cluster of 2 Fe atoms on adsorbate-free Si(100) in the p(2×2) buckled-dimer reconstruction, minimum-energy surface-parallel geometry
functional: r²SCAN+rVV10
shortest Fe-Fe distance within the cluster: 2.37 Å
shortest distance to a surface Si atom: 2.31 Å
net Bader charge on the cluster: 0.64 e
net Hirshfeld spin moment on the cluster: 6.5 μB
adhesion energy against the free cluster frozen in this shape (positive if bound): 5.89 eV